Simulation summary

When triclinic C18H18AuN6NaO2S6 (P-1, triclinic) is calculated with HSE06 hybrid DFT, the calculated minimum vertical gap between the valence and conduction bands is 2.25 eV, the calculated SOC-corrected band gap is 2.28 eV and the calculated minimum vertical band gap in the presence of SOC is 2.28 eV.

We ran r2SCAN meta-GGA on Zn3Ga2Al (P63/mmc) and found that its L* is 97, its a* (CIELAB colour) is 0.00, its CIE 1976 b* coordinate is 1 and its C* is 1.

We ran r2SCAN+rVV10 on rhombohedral Zr3NbTe8 (R-3m, rhombohedral) and found that its absolute value of the nuclear quadrupole coupling constant of niobium is 46.8 MHz and its position of the highest-frequency peak in the niobium NQR spectrum is 7.79 MHz.

We ran r2SCAN meta-GGA on orthorhombic MnCu3 (Pmmn, orthorhombic) and found that its Cu–Cu nearest-neighbor distance is 2.54 Å and its nearest-neighbour bond length d(Mn–Cu) is 2.56 Å.